First-principles data

tetragonal Ir4Nb3V (space group I4/mmm) / DFT (r2SCAN) / mass per unit volume: 14.84 g/cc / mean nearest-neighbour (NN) spacing: 2.770 angstrom / a-axis length: 5.668 angstrom / cell length c: 7.650 angstrom / average distance d_avg from Nb to the 12 nearest atoms: 2.792 angstrom / average distance d_avg from V to the 12 nearest atoms: 2.792 angstrom
trigonal Br4Sb4SeTe3 (space group P3m1) / HSE06+D3 / mass per unit volume: 5.374 g/cc / mean nearest-neighbour (NN) spacing: 2.891 angstrom / a-axis length: 8.269 angstrom / cell length c: 6.619 angstrom / average distance d_avg from Te to the 3 nearest atoms: 2.946 angstrom / average distance d_avg from Se to the 3 nearest atoms: 2.764 angstrom
monoclinic Au3Co2Fe2Ni5 (space group Cm) / DFT (PBEsol) / mass per unit volume: 12.55 g/cc / mean nearest-neighbour (NN) spacing: 2.480 angstrom / a-axis length: 7.241 angstrom / b-axis lattice constant: 7.460 angstrom / cell length c: 5.748 angstrom / conventional-cell β: 108.3 degrees
orthorhombic Al5Cu4GaSc2 (space group Cmmm) / DFT (r2SCAN) / mass per unit volume: 4.898 g/cc / mean nearest-neighbour (NN) spacing: 2.572 angstrom / a-axis length: 5.199 angstrom / b-axis lattice constant: 8.959 angstrom / cell length c: 7.987 angstrom / average distance d_avg from Al to the 8 nearest atoms: 2.544 angstrom
rhombohedral O3SnZn (space group R-3c) / hybrid DFT (HSE06) / mass per unit volume: 6.734 g/cc / mean nearest-neighbour (NN) spacing: 1.954 angstrom / a-axis length: 5.309 angstrom / cell length c: 14.07 angstrom / average distance d_avg from Zn to the 3 nearest atoms: 1.927 angstrom
Co4Hf2SiGe3 (space group Amm2) / DFT (r2SCAN) / mass per unit volume: 10.03 g/cc / mean nearest-neighbour (NN) spacing: 2.368 angstrom / a-axis length: 5.315 angstrom / b-axis lattice constant: 5.313 angstrom / cell length c: 9.834 angstrom / average distance d_avg from Si to the 5 nearest atoms: 2.240 angstrom
cubic Co2Ge3Si (space group Pn-3m) / DFT (r2SCAN) / mass per unit volume: 7.170 g/cc / mean nearest-neighbour (NN) spacing: 2.392 angstrom / a-axis length: 5.524 angstrom / average distance d_avg from Si to the 4 nearest atoms: 2.392 angstrom / average distance d_avg from Ge to the 4 nearest atoms: 2.392 angstrom
Pd4Se (space group Fdd2) / DFT (r2SCAN) / mass per unit volume: 10.49 g/cc / mean nearest-neighbour (NN) spacing: 2.459 angstrom / a-axis length: 9.953 angstrom / b-axis lattice constant: 11.83 angstrom / cell length c: 5.426 angstrom / average distance d_avg from Se to the 12 nearest atoms: 2.903 angstrom; vs experimental value: Pd4Se (P-421c): density 10.74 g/cm³ (pycnometry)
monoclinic As2Cd2PSbSi2 (space group C2) / hybrid DFT (HSE06) / mass per unit volume: 4.922 g/cc / mean nearest-neighbour (NN) spacing: 2.402 angstrom / a-axis length: 12.40 angstrom / b-axis lattice constant: 5.956 angstrom / cell length c: 5.987 angstrom / conventional-cell β: 117.1 degrees
monoclinic C5Cr8P3 (space group C2) / DFT (r2SCAN) / mass per unit volume: 6.233 g/cc / mean nearest-neighbour (NN) spacing: 2.015 angstrom / a-axis length: 7.793 angstrom / b-axis lattice constant: 7.339 angstrom / cell length c: 5.647 angstrom / conventional-cell β: 110.2 degrees
monoclinic Al4GaInN12Sc6 (space group Cm) / DFT (r2SCAN) / mass per unit volume: 3.914 g/cc / mean nearest-neighbour (NN) spacing: 1.985 angstrom / a-axis length: 32.41 angstrom / b-axis lattice constant: 3.345 angstrom / cell length c: 5.807 angstrom / conventional-cell β: 100.2 degrees
monoclinic In4N6ScY (space group C2/m) / DFT (r2SCAN) / mass per unit volume: 7.308 g/cc / mean nearest-neighbour (NN) spacing: 2.303 angstrom / a-axis length: 5.772 angstrom / b-axis lattice constant: 9.821 angstrom / cell length c: 5.767 angstrom / conventional-cell β: 109.7 degrees
Sc8AsPBi6 (space group Immm) / DFT (r2SCAN) / mass per unit volume: 7.081 g/cc / mean nearest-neighbour (NN) spacing: 2.857 angstrom / a-axis length: 8.241 angstrom / b-axis lattice constant: 8.343 angstrom / cell length c: 11.73 angstrom / average distance d_avg from As to the 6 nearest atoms: 2.820 angstrom
NbVB2 (space group I41md) / DFT (r2SCAN) / mass per unit volume: 6.697 g/cc / mean nearest-neighbour (NN) spacing: 2.078 angstrom / average distance d_avg from V to the 7 nearest atoms: 2.334 angstrom / average distance d_avg from Nb to the 7 nearest atoms: 2.372 angstrom
monoclinic K2Rh2S3Se (space group Cm) / hybrid DFT (HSE06) / mass per unit volume: 4.587 g/cc / mean nearest-neighbour (NN) spacing: 2.596 angstrom / a-axis length: 15.51 angstrom / b-axis lattice constant: 3.684 angstrom / cell length c: 6.379 angstrom / conventional-cell β: 114.2 degrees
rhombohedral CrS7Sb3Se (space group R3m) / r2SCAN+rVV10 / mass per unit volume: 4.401 g/cc / mean nearest-neighbour (NN) spacing: 2.497 angstrom / a-axis length: 7.271 angstrom / cell length c: 17.82 angstrom / average distance d_avg from S to the 3 nearest atoms: 2.539 angstrom / average distance d_avg from Se to the 3 nearest atoms: 2.719 angstrom